baddeleyite-type hafnium oxide, Ba on the Hf site paired with F on the O site, on the O site with 3 Hf neighbours at a mean 2.08 Å, net spin 1 μB at charge +2 and 0 μB at charge +1 by r2SCAN (remark: one charge would lose its carrier to a band; from an extrapolated curve; such values missed their lab check) -> relaxation energy in charge state +2, from the equilibrium geometry of charge state +1 0.97 eV, mean number of phonons emitted (Huang–Rhys factor) on relaxing in charge state +2 from the charge +1 geometry 37
bixbyite In2O3 (space group Ia-3), As on O's site, net spin 1 μB at charge +4 and 0 μB at charge +3 by r2SCAN (remark: it has rearranged away from the named sites; one charge is never the lowest (negative U); such values missed their lab check) -> relaxation energy in charge state +4, from the equilibrium geometry of charge state +3 0.85 eV, mean number of phonons emitted (Huang–Rhys factor) on relaxing in charge state +4 from the charge +3 geometry 39, effective harmonic phonon energy of the q = +4 potential energy curve in the +4/+3 configuration coordinate diagram 17 meV, relaxation energy in charge state +3, from the equilibrium geometry of charge state +4 0.75 eV, mean number of phonons emitted (Huang–Rhys factor) on relaxing in charge state +3 from the charge +4 geometry 32, effective harmonic phonon energy of the q = +3 potential energy curve in the +4/+3 configuration coordinate diagram 18 meV